Task: estimate the SevenNet-0+D3(BJ) (machine-learned potential) result for Au2Bi2O2SSe (space group P4mm).
Answer: volume 18.1 Å³/atom

Q: What does DFT-LDA give for rhombohedral Sn3Si4C3 (space group R3m, No. 160) (+2% biaxial strain in the (0001) plane)?
A: The volume is 17.4 Å³/atom.